Relaxed structures from a DFT study of interstitial O near the interface of Hf0.5Zr0.5O2/SiO2 on Si(001)

They can include metastable forms and reference structures, such as a clean host or a free molecule. Learned potentials proposed many of the starting structures, and made any amorphous part.

A periodic cell (H4Hf17O131Si122Zr16, charge -2), relaxed in r2SCAN:
290
Lattice="10.8885 0 0 0 10.8885 0 1.0861 -0.355 38.0228" pbc="T T T"
O 2.842 2.768 0.2
O 8.295 8.173 0.223
Si 9.445 9.321 0.203
Si 4.008 3.911 0.286
Si 1.569 1.775 0.416
Si 7.185 7.011 0.45
Si 1.962 7.078 0.365
Si 4.08 9.415 0.404
Si 7.501 1.859 0.584
Si 9.18 3.63 0.608
Si 0.216 8.203 1.523
Si 2.812 0.089 1.606
Si 8.481 0.063 1.699
Si 5.658 2.84 1.658
Si 3.003 5.51 1.725
Si 5.621 8.228 1.725
Si 8.291 5.436 1.783
Si 0.088 2.804 1.866
Si 4.261 1.416 2.969
Si 9.77 6.842 2.985
Si 1.513 9.568 2.991
Si 7.025 9.611 3.028
Si 1.55 4.196 3.077
Si 4.33 6.846 3.123
Si 9.769 1.329 3.196
Si 6.919 4.153 3.159
Si 5.621 0.062 4.375
Si 8.336 2.745 4.441
Si 2.919 2.772 4.377
Si 0.198 5.532 4.436
Si 2.898 8.228 4.383
Si 8.39 8.206 4.363
Si 0.247 -0.016 4.494
Si 5.633 5.51 4.535
Si 1.598 1.405 5.792
Si 6.97 1.395 5.782
Si 4.244 4.114 5.804
Si 9.724 4.128 5.776
Si 1.558 6.879 5.783
Si 7.048 6.875 5.807
Si 9.724 9.531 5.796
Si 4.276 9.578 5.761
Si 8.352 0.028 7.118
Si 0.204 2.761 7.136
Si 5.627 2.76 7.144
Si 2.899 5.502 7.138
Si 5.651 8.225 7.142
Si 2.943 0.049 7.165
Si 8.382 5.482 7.168
Si 11.083 8.19 7.168
Si 4.307 1.408 8.534
Si 9.709 1.389 8.483
Si 1.554 4.143 8.502
Si 6.993 4.11 8.507
Si 4.287 6.836 8.498
Si 9.737 6.834 8.546
Si 1.563 9.556 8.507
Si 7.02 9.575 8.514
Si 11.049 0.005 9.84
Si 5.686 0.051 9.882
Si 8.341 2.732 9.864
Si 2.947 2.81 9.85
Si 5.641 5.472 9.873
Si 11.089 5.467 9.899
Si 2.943 8.204 9.867
Si 8.359 8.201 9.891
Si 1.555 1.403 11.09
Si 9.679 4.103 11.216
Si 1.58 6.842 11.233
Si 6.985 6.834 11.242
Si 4.349 9.556 11.213
Si 7.022 1.382 11.304
Si 4.312 4.128 11.289
Si 9.701 9.559 11.282
Si 2.959 0.103 12.419
Si 11.057 2.674 12.459
Si 2.959 5.535 12.625
Si 8.331 5.473 12.601
Si 11.104 8.193 12.597
Si 8.325 -0.019 12.716
Si 5.673 2.75 12.679
Si 5.677 8.201 12.652
Si 1.531 4.057 13.738
Si 1.665 9.623 13.768
Si 4.275 1.326 13.948
Si 9.782 1.336 13.956
Si 9.732 6.827 13.951
Si 7.008 4.131 14.066
Si 4.254 6.933 14.07
Si 7.003 9.496 14.179
Si 2.628 2.531 15.096
Si 10.938 5.197 15.1
Si 0.556 0.192 15.197
Si 8.723 2.97 15.231
Si 3.277 8.787 15.244
Si 5.093 10.417 15.261
Si 5.841 5.778 15.35
Si 8.248 7.857 15.488
O 1.563 1.407 15.62
O 9.842 4.095 15.688
O 7.056 6.783 15.777
H 0.847 5.829 16.171
O 3.071 3.328 16.433
O 8.189 2.184 16.555
O 11.21 10.259 16.595
H 5.365 -0.032 16.659
O 2.49 8.66 16.701
O 5.099 5.439 16.754
O 8.928 8.103 16.961
Si 1.296 9.373 17.578
O 6.496 3.59 17.864
Si 2.601 3.375 17.992
O 10.049 5.917 17.979
Si 7.864 2.737 18.055
O 1.078 3.978 18.074
Si 5.324 4.668 18.161
Si 9.796 7.503 18.22
O 11.235 8.247 18.235
O 9.243 3.485 18.508
O 2.689 1.891 18.591
O 3.84 4.208 18.656
Si 10.519 4.508 18.673
O 1.998 10.266 18.717
O 7.416 1.552 19.025
O 5.957 5.588 19.32
Si 2.106 0.757 19.586
O 9.002 7.734 19.628
O 0.602 1.261 19.933
O 6.673 10.092 19.991
O 10.768 4.775 20.225
Si 7.545 0.557 20.296
O 9.151 0.272 20.387
Si 6.426 5.218 20.842
O 2.988 0.575 20.909
O 7.875 4.554 21.049
Si 10.394 1.024 21.081
Si 9.238 8.007 21.23
Hf 6.039 8.827 21.362
O 5.341 4.168 21.468
O 6.435 6.697 21.517
O 10.457 8.943 21.493
O 7.137 1.195 21.703
O 3.312 5.736 21.682
O 10.043 2.415 21.891
Zr 9.763 4.467 21.871
O 4.186 8.222 21.869
O 9.369 6.61 22.088
O 1.599 7.665 22.144
O 7.924 8.627 22.057
O 2.924 3.118 22.194
Si 3.946 4.352 22.244
O 10.995 0.258 22.37
Si 3.066 7.166 22.386
O 5.425 10.298 22.608
Hf 3.223 1.036 22.854
Zr 0.718 9.198 23.131
O 11.352 4.771 23.168
O 2.598 9.948 23.286
Zr 7.641 6.659 23.4
Hf 6.625 0.853 23.617
O 4.967 1.975 23.62
O 1.623 1.791 23.744
O 6.515 5.026 23.845
O 3.88 4.593 23.891
O 8.906 4.861 23.947
Hf 10.468 1.514 24.013
O 8.453 1.961 24.044
O 3.392 7.183 24.049
O 5.921 7.626 24.07
Hf 1.893 3.799 24.233
Zr 4.463 9.194 24.161
O 11.519 7.779 24.67
Zr 10.469 5.988 24.813
O 10.66 10.593 24.774
O 8.776 7.447 24.864
O 6.284 10.138 24.934
O 3.771 0.327 25.034
Hf 5.086 5.924 25.034
Zr 7.55 3.606 25.096
O 11.031 3.056 25.307
O 1.444 5.441 25.5
O 6.623 1.667 25.603
Zr 4.588 2.206 25.842
O 2.74 2.988 25.949
O 5.619 4.017 25.947
O 3.753 8.733 26.035
Hf 2.199 7.281 26.055
O 6.752 6.232 26.36
O 3.815 6.015 26.555
O 8.631 9.723 26.606
O 9.824 5.936 26.673
O 1.482 0.763 26.86
Hf 8.323 7.564 26.892
O 1.293 9.067 26.854
Zr 3.034 10.432 26.925
Hf 10.546 10.403 26.856
Zr 6.816 10.58 26.86
O 8.018 3.707 26.988
O 9.936 1.438 27.111
Hf 0.93 2.672 27.246
O 4.736 0.802 27.385
O 6.535 8.735 27.666
Zr 6.515 4.886 27.984
O 1.917 6.812 28.065
O 9.983 7.889 28.093
O 7.286 1.087 28.267
O 10.402 3.875 28.291
O 4.936 3.547 28.443
O 2.262 3.681 28.407
Hf 8.894 2.442 28.518
Zr 3.38 5.411 28.579
O 8.056 6.147 28.619
Hf 9.993 5.83 28.837
O 2.927 9.58 28.779
O 10.814 10.329 28.845
O 5.242 6.344 28.943
Zr 0.906 8.508 29.02
Zr 5.583 1.754 29.334
O 0.873 1.798 29.473
O 7.319 3.45 29.497
Hf 5.813 8.34 29.569
O 5.402 10.418 29.751
O 3.684 1.402 29.959
O 11.146 6.898 30.167
Hf 2.308 2.882 30.325
O 9.217 1.759 30.375
O 2.898 5.039 30.442
O 7.482 8.265 30.46
Hf 3.434 10.223 30.594
Zr 10.834 0.388 30.789
O 9.538 4.659 30.806
O 1.451 9.335 30.862
O 4.348 8.417 30.959
O 9.904 9.335 31.011
O 5.803 2.51 31.34
Zr 7.869 3.331 31.526
Si 8.493 8.73 31.632
O 1.015 3.669 31.739
O 1.987 0.849 31.751
Si 10.572 4.531 32.04
O 6.988 5.007 32.15
Hf 11.182 7.883 32.118
O 3.453 3.316 32.171
O 2.381 7.205 32.366
O 9.161 7.496 32.41
O 7.819 10.003 32.385
Si 4.809 2.606 32.631
Zr 2.536 5.209 32.57
O 10.064 0.547 32.667
O 11.236 5.836 32.689
O 7.748 1.793 32.79
O 3.284 9.842 32.853
O 4.611 5.816 33.036
O 6.155 7.658 33.015
Si 8.512 0.4 33.095
Si 2.804 0.471 33.126
O 4.3 1.144 33.118
Hf 4.128 7.947 33.073
O 9.721 3.665 33.169
Si 6.282 6.044 33.179
O 11.154 8.765 33.945
O 5.418 3.356 33.956
O 1.958 0.787 34.446
O 2.337 5.185 34.56
O 7.175 5.834 34.568
O 8.22 0.153 34.697
Si 9.957 3.501 34.809
O 3.428 7.591 34.95
O 11.465 2.898 35.178
O 8.755 2.604 35.402
O 9.645 4.976 35.391
O 9.231 7.53 35.355
Si 10.729 8.195 35.375
Si 1.929 1.993 35.522
O 3.45 2.61 35.48
Si 5.073 2.868 35.471
Si 8.463 6.113 35.5
Si 2.398 6.476 35.517
Si 7.773 1.336 35.679
O 6.162 1.658 35.701
O 11.802 7.07 35.824
O 10.772 9.29 36.645
O 5.389 3.892 36.723
O 1.832 1.324 37.016
O 2.789 5.912 37.021
O 7.851 6.047 37.033
O 8.129 0.855 37.185
H 5.812 9.633 37.219
H 10.773 3.698 37.313
O 4.082 7.92 37.982

A periodic cell (H4Hf17O131Si122Zr16, charge -2), relaxed in r2SCAN:
290
Lattice="10.8885 0 0 0 10.8885 0 1.0861 -0.355 38.0228" pbc="T T T"
O 2.846 2.763 0.206
O 8.298 8.164 0.232
Si 9.451 9.31 0.209
Si 4.01 3.907 0.291
Si 1.572 1.772 0.424
Si 1.97 7.076 0.361
Si 4.087 9.414 0.411
Si 7.195 7 0.476
Si 7.498 1.858 0.593
Si 9.182 3.626 0.614
Si 0.223 8.195 1.527
Si 2.817 0.086 1.612
Si 8.484 0.059 1.698
Si 5.66 2.841 1.67
Si 3.004 5.507 1.726
Si 5.625 8.224 1.734
Si 8.302 5.428 1.804
Si 0.09 2.802 1.871
Si 4.264 1.414 2.976
Si 9.779 6.839 2.996
Si 1.518 9.564 2.995
Si 7.03 9.609 3.032
Si 1.553 4.194 3.082
Si 4.33 6.842 3.128
Si 9.771 1.326 3.199
Si 6.921 4.15 3.172
Si 5.625 0.059 4.38
Si 8.339 2.74 4.448
Si 2.921 2.77 4.382
Si 0.204 5.529 4.445
Si 2.902 8.225 4.388
Si 8.395 8.204 4.368
Si 0.249 -0.019 4.496
Si 5.634 5.509 4.543
Si 1.6 1.403 5.795
Si 6.973 1.392 5.788
Si 4.246 4.112 5.809
Si 9.727 4.125 5.781
Si 1.563 6.877 5.79
Si 7.052 6.874 5.811
Si 9.728 9.529 5.801
Si 4.28 9.576 5.765
Si 8.355 0.026 7.123
Si 0.207 2.759 7.141
Si 5.63 2.759 7.148
Si 2.903 5.5 7.145
Si 5.655 8.224 7.147
Si 2.946 0.048 7.167
Si 8.385 5.48 7.171
Si 11.087 8.189 7.173
Si 4.31 1.406 8.536
Si 9.712 1.388 8.487
Si 1.557 4.141 8.505
Si 6.995 4.109 8.51
Si 4.291 6.835 8.503
Si 9.74 6.833 8.549
Si 1.566 9.555 8.51
Si 7.023 9.574 8.518
Si 11.052 0.004 9.844
Si 5.689 0.05 9.885
Si 8.344 2.731 9.867
Si 2.95 2.809 9.853
Si 5.644 5.47 9.877
Si 11.092 5.465 9.902
Si 2.946 8.203 9.87
Si 8.363 8.199 9.894
Si 1.559 1.402 11.092
Si 9.681 4.102 11.218
Si 1.583 6.841 11.235
Si 6.988 6.834 11.245
Si 4.352 9.556 11.215
Si 7.025 1.381 11.306
Si 4.315 4.127 11.291
Si 9.704 9.558 11.284
Si 2.963 0.103 12.421
Si 11.059 2.673 12.46
Si 2.962 5.535 12.626
Si 8.334 5.473 12.603
Si 11.107 8.192 12.598
Si 8.327 -0.02 12.717
Si 5.676 2.749 12.681
Si 5.679 8.2 12.653
Si 1.533 4.056 13.737
Si 1.669 9.622 13.768
Si 4.278 1.325 13.95
Si 9.785 1.336 13.955
Si 9.735 6.827 13.953
Si 7.011 4.131 14.067
Si 4.256 6.933 14.071
Si 7.006 9.496 14.181
Si 2.629 2.532 15.095
Si 10.942 5.197 15.101
Si 0.558 0.191 15.197
Si 8.727 2.97 15.229
Si 3.279 8.786 15.245
Si 5.095 10.415 15.263
Si 5.844 5.778 15.351
Si 8.25 7.857 15.49
O 1.565 1.406 15.619
O 9.845 4.095 15.685
O 7.058 6.783 15.777
H 0.852 5.828 16.171
O 3.07 3.334 16.43
O 8.191 2.184 16.55
O 11.212 10.256 16.592
H 5.368 -0.034 16.661
O 2.491 8.657 16.7
O 5.099 5.438 16.753
O 8.93 8.104 16.961
Si 1.297 9.371 17.577
O 6.496 3.589 17.858
Si 2.601 3.377 17.989
O 10.049 5.916 17.976
Si 7.864 2.736 18.052
O 1.078 3.979 18.072
Si 5.325 4.667 18.159
Si 9.797 7.502 18.221
O 11.236 8.246 18.234
O 9.242 3.485 18.504
O 2.693 1.89 18.581
O 3.84 4.209 18.654
Si 10.519 4.509 18.672
O 2 10.266 18.713
O 7.417 1.547 19.014
O 5.959 5.586 19.317
Si 2.108 0.76 19.579
O 9.004 7.735 19.628
O 0.602 1.267 19.919
O 6.677 10.09 19.983
O 10.766 4.777 20.223
Si 7.549 0.554 20.287
O 9.155 0.274 20.379
Si 6.424 5.218 20.841
O 2.989 0.578 20.901
O 7.873 4.554 21.048
Si 10.398 1.027 21.071
Si 9.235 8.009 21.23
Hf 6.036 8.829 21.356
O 5.337 4.17 21.466
O 6.432 6.698 21.514
O 10.452 8.947 21.495
O 7.139 1.198 21.691
O 3.309 5.737 21.679
O 10.044 2.417 21.883
Zr 9.762 4.468 21.871
O 4.185 8.222 21.866
O 9.366 6.611 22.086
O 1.597 7.667 22.142
O 7.92 8.628 22.054
O 2.92 3.119 22.185
Si 3.941 4.352 22.24
O 11.01 0.265 22.356
Si 3.064 7.167 22.385
O 5.419 10.303 22.595
Hf 3.223 1.038 22.848
Zr 0.719 9.203 23.129
O 11.35 4.772 23.167
O 2.599 9.952 23.282
Zr 7.636 6.66 23.398
Hf 6.621 0.859 23.604
O 4.964 1.981 23.61
O 1.628 1.794 23.746
O 6.512 5.026 23.844
O 3.876 4.592 23.888
O 8.904 4.862 23.945
Hf 10.471 1.519 24.002
O 8.453 1.965 24.036
O 3.39 7.183 24.046
O 5.918 7.625 24.069
Hf 1.889 3.802 24.238
Zr 4.463 9.197 24.154
O 11.516 7.786 24.671
Zr 10.466 5.993 24.81
O 10.666 10.596 24.756
O 8.772 7.447 24.859
O 6.297 10.139 24.913
O 3.785 0.324 25.03
Hf 5.08 5.925 25.032
Zr 7.551 3.607 25.095
O 11.029 3.054 25.304
O 1.438 5.446 25.5
O 6.622 1.667 25.593
Zr 4.583 2.207 25.836
O 5.617 4.017 25.943
O 2.738 2.996 25.955
O 3.753 8.73 26.026
Hf 2.192 7.285 26.064
O 6.745 6.23 26.359
O 3.807 6.015 26.555
O 8.648 9.72 26.589
O 9.818 5.939 26.669
O 1.493 0.763 26.84
Hf 10.563 10.404 26.841
Zr 6.847 10.591 26.831
Hf 8.325 7.56 26.89
O 1.298 9.064 26.866
Zr 3.042 10.426 26.927
O 8.011 3.7 26.992
O 9.933 1.438 27.1
Hf 0.925 2.663 27.25
O 4.735 0.813 27.383
O 6.551 8.744 27.638
Zr 6.505 4.878 27.978
O 1.901 6.814 28.073
O 9.962 7.878 28.113
O 7.29 1.086 28.249
O 10.392 3.875 28.282
O 4.923 3.55 28.436
O 2.248 3.686 28.417
Hf 8.9 2.436 28.515
Zr 3.361 5.415 28.574
O 8.04 6.135 28.617
Hf 9.98 5.828 28.841
O 3.003 9.554 28.764
O 10.844 10.347 28.812
O 5.218 6.353 28.928
Zr 0.875 8.518 29.057
Zr 5.577 1.748 29.316
O 0.854 1.798 29.455
O 7.298 3.415 29.493
Hf 5.77 8.348 29.505
O 5.417 10.438 29.746
O 3.671 1.403 29.962
O 11.138 6.86 30.183
Hf 2.276 2.856 30.309
O 9.182 1.759 30.394
O 2.898 5.061 30.454
O 7.37 8.182 30.506
Hf 3.44 10.234 30.59
Zr 10.784 0.298 30.825
O 9.507 4.633 30.796
O 1.582 9.289 30.849
O 4.409 8.434 31.008
O 10.074 9.328 30.974
O 5.775 2.525 31.34
Zr 7.876 3.21 31.51
O 0.991 3.677 31.728
O 1.972 0.837 31.768
Si 10.53 4.519 32.031
Hf 11.035 7.934 32.078
Si 7.811 8.333 32.059
O 3.428 3.35 32.192
O 7.056 4.928 32.181
O 2.37 7.217 32.4
Zr 2.435 5.199 32.528
O 9.076 7.45 32.453
O 7.727 9.892 32.474
Si 4.788 2.633 32.633
O 9.994 0.481 32.699
O 11.195 5.823 32.689
O 7.682 1.685 32.783
O 6.487 7.626 32.87
O 3.312 9.854 32.888
Hf 4.056 7.938 33.042
Si 8.454 0.301 33.122
Si 2.801 0.477 33.135
O 4.285 1.173 33.129
O 4.733 5.946 33.062
O 9.706 3.616 33.159
Si 6.377 5.975 33.179
O 11.108 8.763 33.938
O 5.4 3.385 33.961
O 1.957 0.774 34.462
O 2.407 5.206 34.527
O 7.179 5.844 34.611
O 8.173 0.098 34.736
Si 9.95 3.461 34.797
O 3.441 7.626 34.953
O 11.464 2.887 35.176
O 8.749 2.563 35.386
O 9.644 4.938 35.384
O 9.24 7.504 35.383
Si 10.736 8.182 35.373
Si 1.926 1.984 35.531
O 3.439 2.616 35.491
Si 5.06 2.877 35.471
Si 8.486 6.084 35.537
Si 2.426 6.485 35.504
Si 7.749 1.314 35.686
O 6.143 1.66 35.693
O 11.818 7.054 35.792
O 10.787 9.267 36.65
O 5.387 3.892 36.728
O 1.83 1.32 37.028
O 2.806 5.919 37.007
O 7.874 6.009 37.064
O 8.099 0.86 37.2
H 5.821 9.632 37.227
H 10.768 3.7 37.317
O 4.091 7.92 37.986

A periodic cell (H4Hf17O131Si122Zr16), relaxed in r2SCAN:
290
Lattice="10.8885 0 0 0 10.8885 0 1.0861 -0.355 38.0228" pbc="T T T"
O 2.858 2.756 0.145
O 8.326 8.141 0.212
Si 4.034 3.885 0.297
Si 9.469 9.299 0.274
Si 1.593 1.761 0.416
Si 2.012 7.073 0.384
Si 4.112 9.411 0.425
Si 7.208 7.004 0.525
Si 7.513 1.823 0.562
Si 9.187 3.604 0.607
Si 0.251 8.174 1.548
Si 2.83 0.077 1.613
Si 8.487 0.049 1.719
Si 5.68 2.806 1.654
Si 3.032 5.489 1.732
Si 8.318 5.408 1.808
Si 5.638 8.226 1.762
Si 0.106 2.79 1.858
Si 4.277 1.401 2.978
Si 9.796 6.819 3.005
Si 1.539 9.556 3.004
Si 1.566 4.181 3.079
Si 4.348 6.828 3.14
Si 7.043 9.602 3.058
Si 9.789 1.319 3.2
Si 6.934 4.124 3.165
Si 5.634 0.053 4.392
Si 8.355 2.728 4.449
Si 2.935 2.76 4.382
Si 2.918 8.213 4.396
Si 8.412 8.19 4.377
Si 0.263 -0.029 4.498
Si 0.222 5.513 4.45
Si 5.653 5.487 4.542
Si 1.614 1.393 5.795
Si 6.988 1.385 5.792
Si 4.258 4.101 5.81
Si 9.74 4.113 5.784
Si 1.576 6.867 5.793
Si 7.066 6.857 5.812
Si 9.743 9.519 5.804
Si 4.293 9.565 5.772
Si 8.368 0.016 7.123
Si 0.221 2.748 7.141
Si 5.643 2.75 7.149
Si 2.917 5.491 7.144
Si 5.669 8.211 7.146
Si 2.957 0.038 7.169
Si 8.399 5.47 7.173
Si 0.212 8.179 7.174
Si 4.322 1.397 8.535
Si 9.724 1.379 8.486
Si 1.569 4.133 8.502
Si 7.006 4.102 8.509
Si 4.302 6.827 8.503
Si 9.752 6.826 8.549
Si 1.577 9.547 8.511
Si 7.035 9.565 8.515
Si 11.063 -0.004 9.842
Si 2.962 2.801 9.848
Si 5.7 0.041 9.881
Si 8.354 2.724 9.863
Si 5.655 5.463 9.875
Si 11.105 5.459 9.897
Si 2.958 8.196 9.868
Si 8.374 8.194 9.89
Si 1.57 1.396 11.087
Si 9.691 4.099 11.21
Si 1.592 6.835 11.232
Si 6.997 6.832 11.238
Si 4.361 9.55 11.211
Si 7.035 1.374 11.3
Si 4.325 4.12 11.286
Si 9.713 9.553 11.282
Si 2.974 0.099 12.416
Si 11.068 2.669 12.448
Si 2.972 5.528 12.62
Si 8.347 5.475 12.591
Si 5.688 8.195 12.648
Si 11.116 8.188 12.594
Si 8.336 -0.024 12.713
Si 5.685 2.742 12.673
Si 1.537 4.053 13.728
Si 1.677 9.62 13.762
Si 4.287 1.322 13.947
Si 9.794 1.337 13.945
Si 9.741 6.828 13.95
Si 7.022 4.133 14.046
Si 4.263 6.927 14.065
Si 7.008 9.496 14.174
Si 2.632 2.525 15.081
Si 10.948 5.196 15.091
Si 0.566 0.193 15.183
Si 8.738 2.982 15.205
Si 3.286 8.779 15.236
Si 5.857 5.773 15.334
Si 5.099 10.411 15.261
Si 8.246 7.858 15.477
O 1.575 1.401 15.63
O 9.854 4.096 15.698
O 7.064 6.777 15.786
H 0.854 5.825 16.169
O 3.071 3.339 16.419
O 8.18 2.204 16.53
O 11.207 10.252 16.582
H 5.371 -0.042 16.662
O 5.12 5.413 16.742
O 2.491 8.644 16.697
O 8.917 8.114 16.964
Si 1.291 9.36 17.55
O 6.475 3.553 17.923
Si 7.864 2.725 18.03
Si 2.594 3.386 17.965
O 10.032 5.921 17.986
O 1.068 3.981 18.072
Si 5.312 4.654 18.148
Si 9.79 7.512 18.204
O 11.23 8.249 18.241
O 9.227 3.484 18.521
O 2.676 1.901 18.573
Si 10.506 4.506 18.643
O 3.824 4.215 18.655
O 1.985 10.257 18.703
O 7.468 1.501 18.98
O 5.937 5.582 19.319
Si 2.078 0.759 19.532
O 9.006 7.739 19.634
O 0.572 1.261 19.9
O 6.666 10.079 19.99
O 10.75 4.767 20.213
Si 7.539 0.548 20.269
O 9.133 0.244 20.458
Si 6.388 5.2 20.831
O 2.949 0.586 20.876
Si 10.398 1.019 21.069
O 7.842 4.559 21.091
Si 9.215 8.003 21.227
Hf 6.011 8.801 21.321
O 5.305 4.149 21.469
O 6.378 6.673 21.532
O 10.406 8.958 21.556
O 7.085 1.226 21.654
O 3.283 5.742 21.704
Zr 9.747 4.47 21.831
O 10.044 2.406 21.903
O 4.161 8.226 21.933
O 7.877 8.593 22.049
O 9.356 6.607 22.097
O 2.859 3.134 22.186
Si 3.909 4.344 22.229
O 1.564 7.661 22.184
O 11.058 0.279 22.357
Si 3.035 7.165 22.412
O 5.422 10.269 22.589
Hf 3.155 1.033 22.79
Zr 0.7 9.211 23.141
O 11.322 4.786 23.175
O 2.591 9.958 23.3
Zr 7.608 6.638 23.369
Hf 6.589 0.856 23.543
O 4.894 1.933 23.578
O 1.614 1.804 23.777
O 3.861 4.565 23.892
O 6.485 5.003 23.855
Hf 10.452 1.534 23.971
O 8.432 1.961 24.024
O 8.88 4.866 23.961
O 3.357 7.174 24.085
O 5.893 7.602 24.095
Hf 1.861 3.813 24.217
Zr 4.453 9.188 24.153
O 11.498 7.812 24.715
Zr 10.448 6.008 24.79
O 8.748 7.456 24.841
O 10.637 10.616 24.776
O 6.279 10.143 24.899
Hf 5.053 5.912 25.022
O 3.742 0.306 25.095
Zr 7.538 3.601 25.065
O 10.998 3.059 25.303
O 6.577 1.678 25.534
O 1.412 5.454 25.512
Zr 4.545 2.202 25.766
O 2.706 3.011 25.965
O 5.612 4.017 25.974
Hf 2.179 7.292 26.059
O 3.743 8.741 26.074
O 6.727 6.263 26.363
O 3.796 6.014 26.567
O 8.652 9.73 26.598
O 9.786 5.965 26.663
Hf 8.327 7.566 26.849
Hf 10.565 10.417 26.832
Zr 6.848 10.623 26.781
O 1.475 0.763 26.89
O 1.303 9.084 26.913
O 8.015 3.713 26.983
Zr 3.048 10.452 26.951
O 9.949 1.445 27.13
Hf 0.932 2.698 27.211
O 4.684 0.891 27.399
O 6.528 8.795 27.636
Zr 6.509 4.921 27.934
O 7.213 1.203 28.121
O 1.908 6.824 28.097
O 9.987 7.877 28.113
O 10.403 3.912 28.282
O 2.237 3.72 28.422
Hf 8.886 2.493 28.462
O 4.914 3.658 28.484
Zr 3.377 5.42 28.565
O 8.03 6.159 28.614
Hf 9.964 5.85 28.847
O 5.22 6.395 28.924
O 2.818 9.676 28.945
O 10.706 10.254 28.891
Zr 0.876 8.47 29.044
Zr 5.608 1.875 29.27
O 0.9 1.803 29.424
O 7.299 3.427 29.507
Hf 5.762 8.323 29.464
O 5.424 10.49 29.734
O 8.937 1.034 30.038
O 3.726 1.508 29.97
O 11.092 6.924 30.224
Hf 2.308 2.924 30.314
O 2.938 5.065 30.468
O 7.349 8.177 30.486
O 9.485 2.309 30.563
Hf 3.617 10.369 30.595
Zr 10.916 0.393 30.666
O 9.487 4.78 30.844
O 4.42 8.486 30.992
O 0.948 9.365 30.984
O 5.771 2.624 31.346
Zr 7.804 3.392 31.547
O 1.985 0.897 31.69
O 0.986 3.744 31.699
Si 7.697 8.462 32.037
Si 10.526 4.564 32.052
O 3.403 3.355 32.233
O 7.048 5.11 32.173
Hf 11.151 7.885 32.243
O 2.379 7.243 32.34
O 9.163 7.907 32.298
O 7.49 10.028 32.342
O 9.923 0.173 32.428
Si 4.783 2.646 32.637
Zr 2.466 5.206 32.555
O 7.792 1.764 32.67
O 11.198 5.855 32.749
O 3.211 9.877 32.784
O 6.493 7.71 32.927
Si 8.416 0.313 32.993
O 4.29 1.141 33.021
Si 2.767 0.518 33.086
O 4.723 6.018 33.093
Hf 4.03 7.998 33.059
O 9.718 3.678 33.179
Si 6.358 6.062 33.247
O 5.426 3.379 33.947
O 11.202 8.738 34.031
O 1.931 0.826 34.4
O 2.418 5.254 34.521
O 8.219 0.128 34.612
O 7.18 5.891 34.639
Si 9.967 3.494 34.828
O 3.374 7.681 34.918
O 11.493 2.926 35.153
O 8.768 2.561 35.343
O 3.472 2.601 35.425
O 9.63 4.959 35.413
O 9.249 7.516 35.351
Si 1.946 2.002 35.527
Si 5.099 2.858 35.477
Si 2.425 6.505 35.548
Si 10.75 8.178 35.467
Si 7.792 1.292 35.647
O 6.182 1.629 35.625
Si 8.483 6.109 35.598
O 11.803 7.013 35.856
O 5.431 3.865 36.717
O 10.806 9.271 36.699
O 1.859 1.313 36.993
O 2.873 5.927 37.001
O 8.157 0.818 37.139
O 7.857 6.041 37.094
H 5.853 9.624 37.238
H 10.767 3.672 37.304
O 4.122 7.916 37.971
